DFT results

## MnP-type nickel monosilicide, (111) facet
RPBE results
RPBE molecular adsorption energy of H2: -0.35 eV

## Ti2Si3 (space group #59), (112) facet
RPBE results
RPBE molecular adsorption energy of H2: -0.21 eV

## DyEr3 (space group P63/mmc), (0001) surface
RPBE results
RPBE molecular adsorption energy of H2: -0.09 eV

## Sc3InS (space group #62), (201) facet
RPBE results
RPBE molecular adsorption energy of H2: -0.20 eV

## ScIn2 (space group #65), (131) facet
RPBE results
RPBE molecular adsorption energy of H2: -0.14 eV

## LaNi2Ga5 (space group Immm), (103) surface
RPBE results
RPBE molecular adsorption energy of H2: -0.14 eV

## Sc2Ni12P7 (space group #174), (12-31) facet
RPBE results
RPBE molecular adsorption energy of H2: -0.08 eV

## Er2Ti2O7 (space group Fd-3m), (211) surface
RPBE results
RPBE molecular adsorption energy of H2: -0.09 eV

## Mo3Pd13 (space group #38), (111) facet
RPBE results
RPBE molecular adsorption energy of H2: -0.28 eV

## ReRu6Ga5 (space group #65), (010) facet
RPBE results
RPBE molecular adsorption energy of H2: -0.46 eV

## Ca2Pd5Au12 (space group #166), (10-11) facet
RPBE results
RPBE molecular adsorption energy of H2: -0.20 eV